{"formula": "Sc5Te6 (131) surface", "sg": "C2/m", "xc": "r2SCAN+rVV10", "specific surface energy [J m⁻²]": 0.52}